Computed values

With r²SCAN, we obtain for LaPd2Ga3 intermetallic (#191) a density ρ of 8.46 g cm⁻³, an E_compound − E_competing phases of 20 meV per atom, a cohesive energy per atom of 4.24 eV/atom and a total density of states (TDOS) at E_F of 0.38 per eV per atom.

With HSE06+D3, we obtain for Tl2AlSe2Br (#119) a calculated band gap of 1.8 eV.